crystal	case	functional	remark	equilibrium charge state for E_F = E_VBM of a-InGa3Zn2O8 [e]	q(E_F = E_CBM), a-InGa3Zn2O8 [e]
near-interfacial O_i defect in an a-Al2O3/a-InGa3Zn2O8 stack	depth of 0.2 Å in amorphous InGa3Zn2O8 from interface 1, 1 O neighbor(s) in charge state +2, 2 Ga and 2 Zn neighbor(s) in charge state -2	TASK	one site in one model; shallow levels aren't counted; includes a wider rearrangement of the stack; its depth differs with its charge	2	-2
substitutional Zn on an Hf site near the amorphous HfO2/amorphous InGa3Zn2O8 interface	a-HfO2 side, 2.5 Å from interface 2, site with 6 O nearest neighbors	DFT-r2SCAN	one site in one model; shallow levels aren't counted; includes a wider rearrangement of the stack	3	-2